First-principles data

Calculations on Cd4HgTe5 [R3m] with PET-MAD-S 1.6+D3(BJ) (machine-learned potential) yield a formation enthalpy of -0.47 eV atom⁻¹.

Calculations on monoclinic CuCdGaS₃ [Cm] with PBEsol yield a formation enthalpy of -0.61 eV atom⁻¹.

With rVV10, we obtain for monoclinic Pb₄Te₂Br₃Cl [Cm] a formation enthalpy of -0.87 eV atom⁻¹.

Calculations on hexagonal MgZrAu₂Si₂ [P-6m2] with r²SCAN yield a formation enthalpy of -0.58 eV atom⁻¹.